First-principles data

wurtzite AlN (space group P63mc), B on Al's site next to interstitial N, charge +2, spin 1/2, about Cs symmetry, nucleus: N with 1 B at 1.47 Å and 3 Al at 1.91 to 2.05 Å, 2.38 Å from the atom with the most spin, mean of 2 alike; HSE06; ¹⁴N principal hyperfine coupling constant (smallest in magnitude): 3.86 MHz; ¹⁴N HFC principal value A_ii (second largest in magnitude): 3.91 MHz; A(¹⁴N) principal value (largest in magnitude): 9.09 MHz; core spin-polarisation contribution to the ¹⁴N Fermi contact term: -1.52 MHz
BN (space group F-43m), vanadium substituting for boron, charge -1, spin 3/2, about C3v symmetry, nucleus: N with 3 B at 1.50 to 1.51 Å and 1 V at 1.86 Å, 1.86 Å from the atom with the most spin, mean of 3 alike; HSE06; ¹⁴N principal hyperfine coupling constant (smallest in magnitude): -2.45 MHz; ¹⁴N HFC principal value A_ii (second largest in magnitude): -3.00 MHz; A(¹⁴N) principal value (largest in magnitude): -3.64 MHz; core spin-polarisation contribution to the ¹⁴N Fermi contact term: 0.25 MHz
wurtzite GaN, rhenium substituting for gallium (ReGa), charge +1, spin 1/2, about Cs symmetry, nucleus: N with 1 Re at 1.93 Å and 3 Ga at 1.98 to 2.00 Å, 1.93 Å from the atom with the most spin, mean of 2 alike; HSE06; ¹⁴N principal hyperfine coupling constant (smallest in magnitude): 3.05 MHz; ¹⁴N HFC principal value A_ii (second largest in magnitude): -4.38 MHz; A(¹⁴N) principal value (largest in magnitude): -5.08 MHz; core spin-polarisation contribution to the ¹⁴N Fermi contact term: -1.40 MHz